First-principles data

Compound  Symmetry  Case  Functional  Result
Mo2SSeTe2  P1  -  r²SCAN  computed widest gap in the density of states around E_F 0.774 eV; computed ε(lowest unoccupied) − ε(highest occupied) 0.774 eV
CuPd₂Ca₂  -  (100)-oriented slab, thickness: approx. 7 Å, indexing: ordered cell  HSE  work function φ 3.3 eV